With r2SCAN meta-GGA, we obtain for SrGeO3 in P-1 a shear modulus of 34 GPa and a modulus of elasticity of 88 GPa.

Calculations on Ni₃Ta₂S₈ in No. 55 with r2SCAN meta-GGA yield a shear modulus of 31 GPa and a modulus of elasticity of 73 GPa.

Calculations on PdTaCu₂Te₄ in No. 111 with r2SCAN+rVV10 yield a shear modulus of 7 GPa and a modulus of elasticity of 21 GPa.

Calculations on K2NiF4-type ZnRb₂F₄ with r2SCAN+rVV10 yield a shear modulus of 19.9 GPa and a modulus of elasticity of 52.9 GPa.

With r2SCAN+U, we obtain for HfNi₁₆Si₁₅O₄₈ in No. 1 a shear modulus of 63 GPa and a modulus of elasticity of 159 GPa.

With r2SCAN meta-GGA, we obtain for PtNi₄La in No. 65 a shear modulus of 69 GPa and a modulus of elasticity of 180 GPa.

Calculations on SiTe₂ in No. 43 with r2SCAN+rVV10 yield a shear modulus of 11 GPa and a modulus of elasticity of 28 GPa.

Calculations on Ba6Ru3O12Cl2 in P-3m1 with r2SCAN meta-GGA yield a shear modulus of 24 GPa and a modulus of elasticity of 65 GPa.

With r2SCAN meta-GGA, we obtain for IrBaO₅ in No. 2 a shear modulus of 28 GPa and a modulus of elasticity of 73 GPa.

Calculations on SbAs in No. 160 with r2SCAN+D4 yield a shear modulus of 29 GPa and a modulus of elasticity of 71 GPa.

Calculations on BiAg₃Te₄ in No. 160 with r2SCAN+rVV10 yield a shear modulus of 6 GPa and a modulus of elasticity of 17 GPa.

With r2SCAN+rVV10, we obtain for Ga₂Li₃ in No. 166 a shear modulus of 40 GPa and a modulus of elasticity of 92 GPa.

Calculations on NbHf₂Ge₂ in No. 127 with r2SCAN meta-GGA yield a shear modulus of 101 GPa and a modulus of elasticity of 249 GPa.

With r2SCAN meta-GGA, we obtain for Cd₄RbAs₃ in No. 166 a shear modulus of 21 GPa and a modulus of elasticity of 53 GPa.

With r2SCAN+U, we obtain for Fe₄Sm₃LaO₁₂ in No. 6 a shear modulus of 86 GPa and a modulus of elasticity of 224 GPa.

Calculations on GdNa₃Br₆ in No. 14 with r2SCAN+rVV10 yield a shear modulus of 10 GPa and a modulus of elasticity of 25 GPa.

Calculations on IrNiSi in No. 216 with r2SCAN meta-GGA yield a shear modulus of 88 GPa and a modulus of elasticity of 234 GPa.

With r2SCAN+rVV10, we obtain for TiLa₃O in No. 221 a shear modulus of 33 GPa and a modulus of elasticity of 84 GPa.

With r2SCAN meta-GGA, we obtain for Co₈LaSi₅ in No. 140 a shear modulus of 79 GPa and a modulus of elasticity of 209 GPa.

Calculations on Cu4P3Se4 in P-1 with r2SCAN meta-GGA yield a shear modulus of 24 GPa and a modulus of elasticity of 61 GPa.

With r2SCAN+rVV10, we obtain for HgHf₂ in No. 139 a shear modulus of 57 GPa and a modulus of elasticity of 150 GPa.

With r2SCAN meta-GGA, we obtain for Pd in No. 225 a shear modulus of 58 GPa and a modulus of elasticity of 156 GPa. In the lab, it shows a shear modulus of 43 GPa (polycrystal, 298 K, coarse-grained, ultrasonic) and a Young's modulus of 121 GPa.

With r2SCAN+rVV10, we obtain for Ga₂AgPSe₂ in No. 119 a shear modulus of 24 GPa and a modulus of elasticity of 65 GPa.

With r2SCAN+U, we obtain for Li3Mn2(P2O7)2 in P1 a shear modulus of 39 GPa and a modulus of elasticity of 98 GPa.

Calculations on Fe(SCN)2 in C2/m with r2SCAN+rVV10 yield a shear modulus of 13 GPa and a modulus of elasticity of 34 GPa.

Calculations on orthorhombic BaBr2 in Pnma with r2SCAN meta-GGA yield a shear modulus of 11 GPa and a modulus of elasticity of 28 GPa.

Calculations on BeTl₂GeTe₄ in No. 121 with r2SCAN+rVV10 yield a shear modulus of 17 GPa and a modulus of elasticity of 42 GPa.

With r2SCAN+rVV10, we obtain for TaTmO₄ in No. 13 a shear modulus of 81 GPa and a modulus of elasticity of 209 GPa.

Calculations on RhMnSi in No. 62 with r2SCAN meta-GGA yield a shear modulus of 77 GPa and a modulus of elasticity of 198 GPa.

Calculations on GaGeSe₃ in No. 162 with r2SCAN+rVV10 yield a shear modulus of 17 GPa and a modulus of elasticity of 45 GPa.

With DFT (PBEsol), we obtain for Os₂USi₂ in No. 139 a shear modulus of 91 GPa and a modulus of elasticity of 239 GPa.

Calculations on Y7AlCr8Te8O48 in P-1 with r2SCAN+U yield a shear modulus of 79 GPa and a modulus of elasticity of 205 GPa.